1. monoclinic HfO<sub>2</sub> [P2<sub>1</sub>/c], Nb–Sn complex (Nb<sub>Hf</sub>–Sn<sub>Hf</sub>), charge +1, atom: Sn with 7 O at 2.02 to 2.52 Å, part of the defect: PBEsol ΔSCF on r2SCAN geometries (remark: such values missed their lab check, which had only other elements) Sn 3d core-level binding energy shift relative to substitutional Sn on the Hf site in charge state 0 0.17 eV
2. InP, Sn–H complex (Sn<sub>In</sub>–H<sub>i</sub>), charge 0, atom: Sn with 4 P at 2.61 to 3.11 Å, part of the defect: HSE06 ΔSCF on r2SCAN geometries (remark: such values missed their lab check, which had only other elements; one k-point can split like atoms by about 0.3 eV) Sn 3d core-level binding energy shift relative to substitutional Sn on the In site in charge state +1 -1.27 eV